DFT results

compound; space group; case; functional; density [g/cm^3]; average nearest-neighbor distance around Te (CN = 3) [angstrom]
SeSnTe; P3m1, trigonal; (1,1) superlattice; rev-vdW-DF2; 6.417; 2.981